When a Zn atom (bonded to 4 O; 3.63 Å from the defect) at interstitial H (charge -1; as H on metal; nearest metals Zn at 1.7 Å, In at 1.8 Å, Ga at 2.8 Å, Ga at 2.9 Å and Ga at 3.4 Å) in a-In–Ga–Zn–O with cation ratio In:Ga:Zn = 1:4:1 is calculated with DFT (r2SCAN) (remark: such values missed their lab check; a learned potential made the glass; usually not the lowest form at this charge), the zinc-67 quadrupolar coupling C_Q is -18.4 MHz and the EFG asymmetry parameter η is 0.77. When the reaction HCOOH* → COOH* + H* on Ir(111) precovered with 2.9 CH2CHCH2 per nm² (1.03 nm² cell) is calculated with harmonic transition-state theory on optB88-vdW//rev-vdW-DF2 (remark: the same calculation in rev-vdW-DF2 missed its lab check on clean surfaces' barriers), the log10 of the forward rate constant in s⁻¹ at 200 °C is 3.8, the log10 of the forward rate constant in s⁻¹ at 300 °C is 5.2, the log10 of the forward rate constant in s⁻¹ at 400 °C is 6.2 and the log10 of the reverse rate constant in s⁻¹ at 300 °C, per site at unit coverages is 0.0. When the (111) facet of Ga₂O₃ in C2/m, #12 (β-gallia-type structure, axes b < c < a, β = 104°, 17.9 Å slab, relaxed in the 1×1 cell, cut between atomic planes 1.16 Å apart, with O outermost on both sides, on one of the slab's two faces, for the Ga atom 0.85 Å below the outermost atom) is calculated with DFT (r2SCAN) (remark: a lower structure may be missing), the atomic displacement along the outward surface normal from the bulk-truncated position is -0.08 Å, the lateral atomic relaxation from the bulk-truncated position is 0.38 Å, the q_Bader is 1.92 e and the shortest Ga-O interatomic distance is 1.801 Å. When an F atom (in F3Nb; bonded to Nb; one of 3 alike) of the adsorbed product of the step O-H* + O-NbF4* → (O)2NbF3* + HF (earlier: NbF5 monomer binds at O-H and loses F as HF) on amorphous SiO₂ bearing 4.1 OH groups per square nanometer (surface concentration Γ = 0.69 nm⁻²) is calculated with HSE06 ΔSCF on r²SCAN+rVV10 geometries (remark: not checked against measurements; one small patch, and a learned potential made the glass; the surface is metastable, as it has a lower form; the product may have lower forms), the F 1s binding energy shift with respect to the mean F bonded to Nb in the free NbF₅ molecule (5 atoms) is -1.90 eV.